Simulation summary

surface reaction H₂O(ads) + Cl(ads) → HCl(ads) + OH(ads) on Mo/N-terminated β-Mo₂N(001)
functional: optB88-vdW//rev-vdW-DF2
remark: the same calculation in rev-vdW-DF2 missed its lab check; a lower minimum lies just before the saddle; the top lies below the separated reactants or products
reaction barrier referenced to the separately adsorbed reactants: 1.30 eV

reaction C₂H₂* + O* → CHC* + OH* on the Ru(0001) surface
functional: RPBE//rev-vdW-DF2
reaction barrier referenced to the separately adsorbed reactants: 1.84 eV